Simulation summary

We ran r2SCAN+rVV10 on a top Y atom (originally bonded to 5 O) carrying 3 tfac (the surface has 3 H on its O atoms; tfac = trifluoroacetylacetonate) on bare bixbyite-type Y2O3(111) (1.94 nm² surface cell) (remark: a state may be metastable) and found that its Bader charge of the Y atom is 2.21 e, its total Bader charge of the ligands is -2.73 e, its outward displacement of the Y atom is 0.15 Å, its length of the Y atom's shortest bond to the surface is 2.08 Å and its number of the Y atom's remaining bonds to the surface is 4.

When the dissociation of adsorbed HI into adsorbed H and I on Ir(111) with 2.9 preadsorbed PF3 per nm² (surface cell area 1.03 nm²) is calculated with harmonic transition-state theory on RPBE//rev-vdW-DF2 (remark: the saddle is mainly another motion than the bond's breaking), the log10 of the forward rate constant in s⁻¹ (200 °C) is 10.1, the log10 of the forward rate constant in s⁻¹ (300 °C) is 10.5, the log10 of the forward rate constant in s⁻¹ (400 °C) is 10.8 and the log10 of the backward rate constant in s⁻¹ (300 °C, per site at unit coverages) is -1.1.